compound	symmetry	theory	result
monoclinic Ti₃SnO₇	No. 11	r2SCAN meta-GGA	b-axis hole mass mh,b 1.3 m_0; hole effective mass along the a axis 5.5 m_0
triclinic C₁₆H₂₂N₄NiO₁₀S₂	No. 2	r²SCAN+rVV10	hole band mass in a direction inclined at 4° to [100] 46 m_0
LiTl3Mo2O8	P63mc	r2SCAN meta-GGA	mh* (ab plane) 1.1 m_0; c-axis hole mass mh,c 35 m_0
rhombohedral Tl₂NpTa₃O₁₂	No. 166	r2SCAN meta-GGA	mh* (ab plane) 3.5 m_0; c-axis hole mass mh,c 1.2 m_0
monoclinic NaCr(SeO₄)₂	No. 12	r2SCAN meta-GGA	hole effective mass along the a axis 4.1 m_0; b-axis hole mass mh,b 9.2 m_0
K3HCl2	Immm	r²SCAN+rVV10	hole effective mass along the a axis 3.0 m_0; b-axis hole mass mh,b 3.6 m_0
rhombohedral KPaP₂	No. 166	r²SCAN+rVV10	mh* (ab plane) 1.4 m_0; c-axis hole mass mh,c 40 m_0
monoclinic CaCuF₅	No. 15	r2SCAN meta-GGA	hole effective mass perpendicular to the bc plane 1.2 m_0; c-axis hole mass mh,c 21 m_0; b-axis hole mass mh,b 27 m_0
monoclinic Ca₃SnSi₂O₉	No. 14	r2SCAN meta-GGA	hole mass 24° off the bc-plane normal 7.4 m_0; b-axis hole mass mh,b 12 m_0; hole effective mass along a direction 11° from [101̄] 32 m_0
triclinic C₈H₇CoN₃OS₂	No. 2	r²SCAN+rVV10	hole effective mass along a direction 18° from [11̄0] 28 m_0; hole effective mass along a direction 14° from [110] 49 m_0
LiMg2RuH7	P63/mmc	r2SCAN meta-GGA	mh* (ab plane) 6.4 m_0; c-axis hole mass mh,c 5.1 m_0
monoclinic C₉H₁₄N₂O₂	No. 4	r²SCAN+rVV10	b-axis hole mass mh,b 2.9 m_0; hole effective mass perpendicular to the bc plane 6.9 m_0; c-axis hole mass mh,c 32 m_0
Sr4AsNTe	Cmcm	r²SCAN+rVV10	c-axis hole mass mh,c 0.44 m_0; hole effective mass along the a axis 0.45 m_0; b-axis hole mass mh,b 1.9 m_0
monoclinic ordered Rb₁.₅Li₀.₅PuO₃	No. 12	r2SCAN meta-GGA	b-axis hole mass mh,b 1.0 m_0; hole band mass in a direction inclined at 5° to [100] 5.0 m_0; effective hole mass along a direction tilted 5° from the normal to the a–b plane 28 m_0
trigonal AgZnF₆	No. 163	r2SCAN meta-GGA	mh* (ab plane) 2.8 m_0; c-axis hole mass mh,c 2.4 m_0
hexagonal K₃IrO₃	No. 194	r2SCAN meta-GGA	mh* (ab plane) 44 m_0; c-axis hole mass mh,c 3.0 m_0